Simulation summary

Task: estimate the GGA-PBEsol result for GaN (wurtzite), Sc content 50% of all cation sites, adjacent basal planes filled in turn by Sc (σ = 0, Ga₂₄Sc₂₄N₄₈ supercell, monodomain) (remark: not checked against measurements).
Answer: piezoelectric coefficient e33 1.23 C m⁻², piezoelectric coefficient e31 -0.39 C m⁻², piezoelectric coefficient e15 -0.30 C m⁻² and effective piezoelectric stress coefficient e31,f of a clamped film -1.01 C m⁻²

Q: What does HSE give for In-doped wurtzite Ga₀.₇₅Sc₀.₂₅N with In on 4.17% of cation sites (stress-free, Ga₃₄Sc₁₂In₂N₄₈ SQS supercell, one configuration, monodomain) (remark: not checked against measurements)?
A: The piezoelectric coefficient e33 is 1.45 C m⁻², the piezoelectric coefficient e31 is -0.50 C m⁻², the piezoelectric coefficient e15 is -0.27 C m⁻² and the effective piezoelectric stress coefficient e31,f of a clamped film is -1.13 C m⁻².

Task: estimate the DFT-LDA result for magnesium- and tantalum-codoped wurtzite AlN, with 25% and 12.5% of cation sites occupied, respectively ((0001) film, equibiaxial strain +3%, one SQS realization (Al₃₀Mg₁₂Ta₆N₄₈), single polarization domain) (remark: not checked against measurements; functionals disagree widely).
Answer: piezoelectric coefficient e33 4.10 C m⁻²

Q: What does DFT-LDA give for lithium- and hafnium-codoped wurtzite GaN, with 2.08% and 4.17% of cation sites occupied, respectively (stress-free, Ga₄₅Hf₂LiN₄₈ SQS supercell, one configuration, monodomain) (remark: not checked against measurements)?
A: The piezoelectric coefficient e33 is 0.95 C m⁻², the piezoelectric coefficient e31 is -0.48 C m⁻², the piezoelectric coefficient e15 is -0.31 C m⁻² and the effective piezoelectric stress coefficient e31,f of a clamped film is -0.75 C m⁻².

Q: What does DFT-LDA give for calcium- and zirconium-codoped wurtzite GaN, with 8.33% and 8.33% of cation sites occupied, respectively ((0001) film, equibiaxial strain +2%, one SQS realization (Ga₄₀Ca₄Zr₄N₄₈), single polarization domain) (remark: not checked against measurements)?
A: The piezoelectric coefficient e33 is 1.60 C m⁻², the piezoelectric coefficient e31 is -0.35 C m⁻², the piezoelectric coefficient e15 is -0.23 C m⁻² and the effective piezoelectric stress coefficient e31,f of a clamped film is -0.98 C m⁻².

Q: What does HSE give for polar orthorhombic (Pca21) HfO2 with Gd on 6.25% of the cation sites and F on 3.12% of the anion sites (stress-free, one quasi-random Hf30Gd2O62F2 cell, single domain, axis 1 the long one and 3 along the polarization as counted from fluorite) (remark: not checked against measurements)?
A: The piezoelectric coefficient e33 is -1.25 C m⁻², the piezoelectric coefficient e31 is -1.84 C m⁻², the piezoelectric coefficient e32 is -1.33 C m⁻², the piezoelectric coefficient e15 is -0.31 C m⁻² and the piezoelectric coefficient e24 is 0.55 C m⁻².

Q: What does HSE give for wurtzite ZnO with 25% Mg on the cation sublattice, the Mg atoms occupying only every other basal plane (σ = 0, Zn₃₆Mg₁₂O₄₈ supercell, monodomain) (remark: not checked against measurements)?
A: The piezoelectric coefficient e33 is 1.27 C m⁻², the piezoelectric coefficient e31 is -0.57 C m⁻², the piezoelectric coefficient e15 is -0.43 C m⁻² and the effective piezoelectric stress coefficient e31,f of a clamped film is -1.20 C m⁻².

Q: What does HSE give for polar orthorhombic (Pca21) HfO2 with Sc on 12.5% of the cation sites and Ta on 12.5% of the cation sites (stress-free, one quasi-random Hf24Sc4Ta4O64 cell, single domain, axis 1 the long one and 3 along the polarization as counted from fluorite) (remark: not checked against measurements)?
A: The piezoelectric coefficient e33 is -1.36 C m⁻², the piezoelectric coefficient e31 is -2.32 C m⁻², the piezoelectric coefficient e32 is -1.55 C m⁻², the piezoelectric coefficient e15 is -0.42 C m⁻² and the piezoelectric coefficient e24 is 0.52 C m⁻².

Q: What does r²SCAN give for wurtzite AlN with Lu on 8.33% of the cation sites ((0001) film at 0% biaxial strain, one quasi-random Al44Lu4N48 cell, single domain) (remark: not checked against measurements)?
A: The piezoelectric coefficient e33 is 1.65 C m⁻², the piezoelectric coefficient e31 is -0.63 C m⁻², the piezoelectric coefficient e15 is -0.29 C m⁻² and the effective piezoelectric stress coefficient e31,f of a clamped film is -1.20 C m⁻².

Task: estimate the r2SCAN+rVV10 result for wurtzite GaN with Li on 16.7% of the cation sites and Nb on 16.7% of the cation sites (stress-free, one quasi-random Ga32Li8Nb8N48 cell, single domain) (remark: not checked against measurements; the gap is narrow, which makes responses unsure).
Answer: piezoelectric coefficient e33 1.14 C m⁻², piezoelectric coefficient e31 -0.38 C m⁻², piezoelectric coefficient e15 -0.22 C m⁻² and effective piezoelectric stress coefficient e31,f of a clamped film -0.88 C m⁻²

Q: What does GGA-PBEsol give for Pca2₁ Hf₀.₅Zr₀.₅O₂ with In on 3.12% and Ta on 3.12% of the cation sites (0 GPa, Hf₁₅Zr₁₅InTaO₆₄ quasirandom supercell, single configuration, single domain, 1-axis on the long axis, 3-axis on the polarization vector as defined from cubic fluorite) (remark: not checked against measurements)?
A: The piezoelectric coefficient e33 is -1.45 C m⁻², the piezoelectric coefficient e31 is -1.71 C m⁻², the piezoelectric coefficient e32 is -1.58 C m⁻², the piezoelectric coefficient e15 is -0.26 C m⁻² and the piezoelectric coefficient e24 is 0.71 C m⁻².

Q: What does r2SCAN+rVV10 give for Pca2₁ Hf₀.₅Zr₀.₅O₂ with 12.5% Gd on cation sites, compensated by vacancies on 3.12% of O sites ((111)-oriented film, ε = -2% (biaxial), one Hf₁₄Zr₁₄Gd₄O₆₂ special quasirandom structure, monodomain, x1 along the long cell axis, x3 along P referenced to fluorite) (remark: not checked against measurements)?
A: The piezoelectric coefficient e33 is -1.19 C m⁻², the piezoelectric coefficient e31 is -0.43 C m⁻², the piezoelectric coefficient e32 is -1.17 C m⁻², the piezoelectric coefficient e15 is 0.13 C m⁻² and the piezoelectric coefficient e24 is 0.69 C m⁻².

Q: What does GGA-PBEsol give for ferroelectric Pca21-phase Hf₀.₂₅Zr₀.₇₅O₂ with uncompensated V_O (4.69% of O sites) (0 GPa, Zr₂₄Hf₈O₆₁ quasirandom supercell, single configuration, single domain, 1-axis on the long axis, 3-axis on the polarization vector as defined from cubic fluorite) (remark: not checked against measurements)?
A: The piezoelectric coefficient e33 is -2.03 C m⁻², the piezoelectric coefficient e31 is -1.29 C m⁻², the piezoelectric coefficient e32 is -1.59 C m⁻², the piezoelectric coefficient e15 is -0.21 C m⁻² and the piezoelectric coefficient e24 is 0.73 C m⁻².

Q: What does GGA-PBEsol give for Pca2₁ ZrO₂ with 9.38% Sr on cation sites, compensated by vacancies on 4.69% of O sites (0 GPa, Zr₂₉Sr₃O₆₁ quasirandom supercell, single configuration, single domain, 1-axis on the long axis, 3-axis on the polarization vector as defined from cubic fluorite) (remark: not checked against measurements)?
A: The piezoelectric coefficient e33 is -1.11 C m⁻², the piezoelectric coefficient e31 is 0.21 C m⁻², the piezoelectric coefficient e32 is -0.93 C m⁻², the piezoelectric coefficient e15 is 0.27 C m⁻² and the piezoelectric coefficient e24 is 0.77 C m⁻².

Q: What does r2SCAN+rVV10 give for calcium- and titanium-codoped wurtzite AlN, with 16.7% and 16.7% of cation sites occupied, respectively (stress-free, Al₃₂Ca₈Ti₈N₄₈ SQS supercell, one configuration, monodomain) (remark: not checked against measurements)?
A: The piezoelectric coefficient e33 is 1.49 C m⁻², the piezoelectric coefficient e31 is -0.59 C m⁻², the piezoelectric coefficient e15 is -0.29 C m⁻² and the effective piezoelectric stress coefficient e31,f of a clamped film is -1.29 C m⁻².

Task: estimate the HSE result for polar orthorhombic (Pca21) HfO2 with Co on 3.12% of the cation sites and compensating vacancies on 1.56% of the O sites (stress-free, one quasi-random Hf31CoO63 cell, single domain, axis 1 the long one and 3 along the polarization as counted from fluorite) (remark: not checked against measurements).
Answer: piezoelectric coefficient e33 -1.19 C m⁻², piezoelectric coefficient e31 -1.77 C m⁻², piezoelectric coefficient e32 -1.42 C m⁻², piezoelectric coefficient e15 -0.30 C m⁻² and piezoelectric coefficient e24 0.50 C m⁻²

Q: What does r²SCAN give for polar orthorhombic (Pca21) ZrO2 with Ga on 12.5% of the cation sites and compensating vacancies on 3.12% of the O sites ((001) film at 0% biaxial strain, one quasi-random Zr28Ga4O62 cell, single domain, axis 1 the long one and 3 along the polarization as counted from fluorite) (remark: not checked against measurements; the polar phase is strongly distorted)?
A: The piezoelectric coefficient e33 is -1.07 C m⁻², the piezoelectric coefficient e31 is 0.44 C m⁻², the piezoelectric coefficient e32 is -2.36 C m⁻², the piezoelectric coefficient e15 is -0.09 C m⁻² and the piezoelectric coefficient e24 is 0.86 C m⁻².

Task: estimate the r²SCAN result for Ca-doped wurtzite ZnO with Ca on 25% of cation sites (stress-free, Zn₃₆Ca₁₂O₄₈ SQS supercell, one configuration, monodomain) (remark: not checked against measurements).
Answer: piezoelectric coefficient e33 1.76 C m⁻², piezoelectric coefficient e31 -0.62 C m⁻², piezoelectric coefficient e15 -0.43 C m⁻² and effective piezoelectric stress coefficient e31,f of a clamped film -1.91 C m⁻²

Q: What does GGA-PBEsol give for magnesium- and titanium-codoped wurtzite AlN, with 12.5% and 12.5% of cation sites occupied, respectively (stress-free, Al₃₆Mg₆Ti₆N₄₈ SQS supercell, one configuration, monodomain) (remark: not checked against measurements)?
A: The piezoelectric coefficient e33 is 2.05 C m⁻², the piezoelectric coefficient e31 is -0.65 C m⁻², the piezoelectric coefficient e15 is -0.26 C m⁻² and the effective piezoelectric stress coefficient e31,f of a clamped film is -1.62 C m⁻².

Task: estimate the GGA-PBEsol result for Pca2₁ ZrO₂ with 6.25% Gd on cation sites, compensated by vacancies on 1.56% of O sites ((001)-oriented film, ε = +1% (biaxial), one Zr₃₀Gd₂O₆₃ special quasirandom structure, monodomain, x1 along the long cell axis, x3 along P referenced to fluorite) (remark: not checked against measurements).
Answer: piezoelectric coefficient e33 -1.49 C m⁻², piezoelectric coefficient e31 -1.41 C m⁻², piezoelectric coefficient e32 -1.58 C m⁻², piezoelectric coefficient e15 -0.19 C m⁻² and piezoelectric coefficient e24 0.79 C m⁻²

Q: What does r²SCAN give for wurtzite Zn₀.₆₇Mg₀.₃₃O with yttrium substituted on 12.5% of cation sites and a compensating cation-vacancy concentration of 6.25% of cation sites (stress-free, Zn₂₃Mg₁₆Y₆O₄₈ SQS supercell, one configuration, monodomain) (remark: not checked against measurements)?
A: The piezoelectric coefficient e33 is 1.58 C m⁻², the piezoelectric coefficient e31 is -0.60 C m⁻², the piezoelectric coefficient e15 is -0.52 C m⁻² and the effective piezoelectric stress coefficient e31,f of a clamped film is -1.50 C m⁻².

Q: What does GGA-PBEsol give for polar orthorhombic (Pca21) HfO2 with Nd on 6.25% of the cation sites and compensating vacancies on 1.56% of the O sites ((111) film at -2% biaxial strain, one quasi-random Hf30Nd2O63 cell, single domain, axis 1 the long one and 3 along the polarization as counted from fluorite) (remark: not checked against measurements)?
A: The piezoelectric coefficient e33 is -1.45 C m⁻², the piezoelectric coefficient e31 is -1.02 C m⁻², the piezoelectric coefficient e32 is -1.45 C m⁻², the piezoelectric coefficient e15 is 0.00 C m⁻² and the piezoelectric coefficient e24 is 0.71 C m⁻².

Q: What does r2SCAN+rVV10 give for Pca2₁ HfO₂ with 3.12% Ba on cation sites, compensated by vacancies on 1.56% of O sites ((111)-oriented film, ε = -2% (biaxial), one Hf₃₁BaO₆₃ special quasirandom structure, monodomain, x1 along the long cell axis, x3 along P referenced to fluorite) (remark: not checked against measurements)?
A: The piezoelectric coefficient e33 is -1.92 C m⁻², the piezoelectric coefficient e31 is -1.27 C m⁻², the piezoelectric coefficient e32 is -1.78 C m⁻², the piezoelectric coefficient e15 is -0.15 C m⁻² and the piezoelectric coefficient e24 is 0.61 C m⁻².

Task: estimate the r2SCAN+rVV10 result for polar orthorhombic (Pca21) ZrO2 with Al on 6.25% of the cation sites, Si on 3.12% of the cation sites and compensating vacancies on 1.56% of the O sites (stress-free, one quasi-random Zr29Al2SiO63 cell, single domain, axis 1 the long one and 3 along the polarization as counted from fluorite) (remark: not checked against measurements; the polar phase is strongly distorted).
Answer: piezoelectric coefficient e33 -1.40 C m⁻², piezoelectric coefficient e31 -1.01 C m⁻², piezoelectric coefficient e32 -1.76 C m⁻², piezoelectric coefficient e15 -0.21 C m⁻² and piezoelectric coefficient e24 0.96 C m⁻²

Task: estimate the DFT-LDA result for ferroelectric Pca21-phase Hf₀.₅Zr₀.₅O₂ with uncompensated V_O (1.56% of O sites) ((111)-oriented film, ε = 0% (biaxial), one Hf₁₆Zr₁₆O₆₃ special quasirandom structure, monodomain, x1 along the long cell axis, x3 along P referenced to fluorite) (remark: not checked against measurements).
Answer: piezoelectric coefficient e33 -1.79 C m⁻², piezoelectric coefficient e31 -1.17 C m⁻², piezoelectric coefficient e32 -1.50 C m⁻², piezoelectric coefficient e15 -0.15 C m⁻² and piezoelectric coefficient e24 0.74 C m⁻²

Task: estimate the HSE result for Pca2₁ HfO₂ with Ba on 3.12% and Nb on 6.25% of the cation sites (0 GPa, Hf₂₉Nb₂BaO₆₄ quasirandom supercell, single configuration, single domain, 1-axis on the long axis, 3-axis on the polarization vector as defined from cubic fluorite) (remark: not checked against measurements).
Answer: piezoelectric coefficient e33 -1.43 C m⁻², piezoelectric coefficient e31 -2.44 C m⁻², piezoelectric coefficient e32 -1.57 C m⁻², piezoelectric coefficient e15 -0.31 C m⁻² and piezoelectric coefficient e24 0.67 C m⁻²

Q: What does r²SCAN give for Er-doped wurtzite GaN with Er on 8.33% of cation sites (stress-free, Ga₄₄Er₄N₄₈ SQS supercell, one configuration, monodomain) (remark: not checked against measurements)?
A: The piezoelectric coefficient e33 is 1.01 C m⁻², the piezoelectric coefficient e31 is -0.46 C m⁻², the piezoelectric coefficient e15 is -0.28 C m⁻² and the effective piezoelectric stress coefficient e31,f of a clamped film is -0.78 C m⁻².

Task: estimate the r²SCAN result for wurtzite Al0.67Sc0.33N with Gd on 12.5% of the cation sites (stress-free, one quasi-random Al26Sc16Gd6N48 cell, single domain) (remark: not checked against measurements).
Answer: piezoelectric coefficient e33 2.52 C m⁻², piezoelectric coefficient e31 -0.73 C m⁻², piezoelectric coefficient e15 -0.25 C m⁻² and effective piezoelectric stress coefficient e31,f of a clamped film -2.36 C m⁻²

Task: estimate the HSE result for wurtzite GaN with Sb on 16.7% of the cation sites (stress-free, one quasi-random Ga40Sb8N48 cell, single domain) (remark: not checked against measurements).
Answer: piezoelectric coefficient e33 0.23 C m⁻², piezoelectric coefficient e31 -0.05 C m⁻², piezoelectric coefficient e15 -0.24 C m⁻² and effective piezoelectric stress coefficient e31,f of a clamped film -0.12 C m⁻²

Task: estimate the r²SCAN result for polar orthorhombic (Pca21) Hf0.5Zr0.5O2 with Ca on 3.12% of the cation sites and compensating vacancies on 1.56% of the O sites ((001) film at 0% biaxial strain, one quasi-random Zr16Hf15CaO63 cell, single domain, axis 1 the long one and 3 along the polarization as counted from fluorite) (remark: not checked against measurements).
Answer: piezoelectric coefficient e33 -1.21 C m⁻², piezoelectric coefficient e31 -1.54 C m⁻², piezoelectric coefficient e32 -1.59 C m⁻², piezoelectric coefficient e15 -0.25 C m⁻² and piezoelectric coefficient e24 0.64 C m⁻²

Task: estimate the r2SCAN+rVV10 result for wurtzite Zn0.67Mg0.33O with Ce on 2.08% of the cation sites and compensating vacancies on 2.08% of the cation sites (stress-free, one quasi-random Zn30Mg16CeO48 cell, single domain) (remark: not checked against measurements).
Answer: piezoelectric coefficient e33 1.56 C m⁻², piezoelectric coefficient e31 -0.50 C m⁻², piezoelectric coefficient e15 -0.35 C m⁻² and effective piezoelectric stress coefficient e31,f of a clamped film -1.32 C m⁻²

Q: What does DFT-LDA give for magnesium- and germanium-codoped wurtzite GaN, with 12.5% and 12.5% of cation sites occupied, respectively (stress-free, Ga₃₆Mg₆Ge₆N₄₈ SQS supercell, one configuration, monodomain) (remark: not checked against measurements)?
A: The piezoelectric coefficient e33 is 0.90 C m⁻², the piezoelectric coefficient e31 is -0.47 C m⁻², the piezoelectric coefficient e15 is -0.33 C m⁻² and the effective piezoelectric stress coefficient e31,f of a clamped film is -0.71 C m⁻².